AgSb2As in P4mm; r²SCAN; spin polarization of the current (negative for minority spin): 0.00 %; min. plasma freq. over all directions: 5.40 eV; ωp (maximum over directions): 6.17 eV; product of bulk resistivity and electron mean free path: 14.2 10⁻¹⁶ Ω m²; minimum ρλ over the transport axes: 13.2 10⁻¹⁶ Ω m²; resistivity × electron MFP, worst axis: 16.9 10⁻¹⁶ Ω m²
CaMnGe in P4/nmm; r²SCAN; formation energy per atom: -0.63 eV atom⁻¹
CoNi5Si2 in P4/mmm; r²SCAN; formation energy per atom: -0.39 eV atom⁻¹
gadolinium sesquioxide in C2/m; HSE06; calculated lowest direct bandgap: 5.53 eV; calculated SOC-corrected band gap: 5.40 eV; vs measured: Gd2O3 (Ia-3): band gap 5.2 eV
K2AgAuS2 in C2/m; r2SCANh; high-frequency dielectric constant ε∞: 3.44; lowest zone-center optical phonon frequency: 51 cm⁻¹; ω_max(Γ) with LO–TO splitting: 355 cm⁻¹
MnCo in Pm-3m, (210) surface; r²SCAN; work function φ: 4.04 eV
Zr4TiAlSi2N in C2/m; r²SCAN; shear modulus: 104 GPa; E: 254 GPa
HfTaWB2 in P4/mbm; PBEsol; mass per unit volume: 15.01 g/cm^3; formation energy ΔEcp relative to the most competing phases: 26 meV atom⁻¹; N(EF): 0.24 per eV per atom
Na2CuAsS4 in I-4; r²SCAN; volume: 22.1 Å3/atom
Pb5Te2 in R-3m; r²SCAN; mass per unit volume: 8.53 g/cm^3; formation energy ΔEcp relative to the most competing phases: 169 meV atom⁻¹; N(EF): 0.28 per eV per atom
CaY2S4 in Fd-3m; r²SCAN; shear modulus: 16 GPa; E: 44 GPa
Ca3YPd4 in Im-3m, (321) surface; r²SCAN; specific surface energy: 0.90 J/m2
HfTa2Nb5 in R-3m; r²SCAN; bulk modulus B0: 170 GPa
NaSrLaZn3O6 in P212121; Boltzmann equation in r2SCAN; ratio of coherence conductivity κc to total lattice thermal conductivity κL at 300 K (BTE with the r2SCAN functional): 27.64 %; max/min LTC anisotropy at 300 K (DFT-r2SCAN + BTE): 1.26; smallest eigenvalue of the κL tensor at 300 K (r2SCAN-BTE): 1.99 W/(m·K); mean phonon Γ/ω (r2SCAN, 300 K): 4.2 %; r2SCAN direction-averaged lattice thermal conductivity κL at 300 K: 2.28 W/(m·K)
Co3IrO6 in R3; r²SCAN; shear modulus: 143 GPa; E: 366 GPa
YTe3Se in P4/nmm; r²SCAN; plasma frequency for light polarized along a: 7.69 eV; b-axis plasma frequency: 7.69 eV; unscreened plasma frequency along c: 0.25 eV; average in-plane plasma frequency (r2SCAN): 7.69 eV